First-principles data

gas-phase dissociation CrO2H(OiPr) → Cr(O)H(OiPr) + O; B2GP-PLYP-D3(BJ)//ωB97X-D3(BJ) (remark: not checked against measurements; the double hybrid and the other functionals disagree; spin-contaminated); BDE(0 K) 6.14 eV
first transition state in the aqueous oxidation of the In-N bond of In(OH)2(H2O)-NH2 (a cluster model of InN) by H2O2, 3 further explicit waters, etchant at 1 mol/L, multistep oxidation; at this point: In-O forms; B3LYP-D4/C-PCM; d(In–N) for the bond to the leaving group 2.219 Å; absolute value of the imaginary frequency 79 cm-1; In-O distance (forming bond) 3.235 Å; forming bond–leaving group bond angle 65 deg
a-HfO₂ on monolayer MoS₂, O atom (bonded to 3 Hf at 1.96 to 2.19 Å; 2.3 Å from the defect's centre; 1.7 Å into the amorphous HfO2 from the interface) at an O vacancy (charge +2; 2.1 Å into the amorphous HfO2 from the interface) in a stack; PBEsol ΔSCF on HSE06+D3(BJ) geometries (remark: atoms' shifts narrowly missed their lab check; one small model of the interface); E_B − ⟨E_B⟩ for O 1s (average taken inside the amorphous HfO₂ without the defect) 0.90 eV; O 1s core-level shift in the initial-state approximation, relative to the average for atoms inside the amorphous HfO₂ in the absence of the defect 0.90 eV; final-state contribution to the O 1s core-level shift relative to the mean line inside defect-free amorphous HfO₂ 0.00 eV
SiHOC(CH₃)(CHC(CH₃)(O))/NiSi(111) (Ni/Si termination); rev-vdW-DF2; sum of net atomic Bader charges over the adsorbate -1.16 e; adsorbate-induced work function change, one adsorbate per 1.16 nm² -0.39 eV; harmonic ν_max of the adsorbate 3080 cm-1